DFT results

Within HSE06+SOC, holes in ordered Mg0.5Hg0.5Se (#31) is found to have a thermoelectric power (TEP) at 900 K with doping of 1e+18 per cubic centimetre of 633 μV/K, a thermoelectric power (TEP) at 900 K with doping of 1e+19 per cubic centimetre of 435 μV/K, a thermoelectric power (TEP) at 900 K with doping of 1e+20 per cubic centimetre of 240 μV/K and a thermoelectric power (TEP) at 900 K with doping of 1e+21 per cubic centimetre of 92 μV/K.

Within r2SCAN+U, calcium chromite (#62) (absolute temperature 300 K) is found to have a median speed of heat-carrying phonons along the lowest-κ direction of 3.2 km s⁻¹ and a τ_median of heat carriers along the axis of smallest κ of 11 ps.

ZnMnCr4Se8 (#216) was studied in r²SCAN, where its NN Zn–Se separation equals 2.47 Å, its NN Mn–Se separation equals 2.49 Å and its NN Cr–Se separation equals 2.54 Å.

Within r2SCAN+rVV10, LaPdBi (F-43m) is found to have a one-dimensional r.m.s. amplitude of vibration of lanthanum atoms at 0 K of 0.035 Å, a one-dimensional r.m.s. amplitude of vibration of palladium atoms at 0 K of 0.044 Å and a one-dimensional r.m.s. amplitude of vibration of bismuth atoms at 0 K of 0.032 Å.